[r2SCAN on HSE06 geometries] monoclinic HfO2, S-Ti pair (S_O–Ti_Hf), charge -1, spin 1/2, on the O site with 3 Hf at a mean 2.08 Å, about C1 symmetry, nucleus: O with 1 Ti at 1.91 Å and 2 Hf at 2.03 to 2.12 Å, 1.91 Å from the atom with the most spin (remark: in a test radical the isotropic part was over 25% off the all-electron value): ¹⁷O isotropic hyperfine coupling constant = 5.82 MHz, ¹⁷O dipolar hyperfine coupling T (A∥ = a_iso + 2T) = 0.30 MHz